Computed values

## ZnBi2O6 (space group P4_2/mnm, no. 136)
r²SCAN results
density: 8.35 g/cm³
energy above competing phases: 48 meV/atom
cohesive energy: 3.62 eV/atom
states at Fermi level: 0.04 per eV per atom

## SnHf2N4 (space group Fd-3m, no. 227)
r²SCAN results
density: 9.52 g/cm³
energy above competing phases: 28 meV/atom
cohesive energy: 6.24 eV/atom
states at Fermi level: 0.00 per eV per atom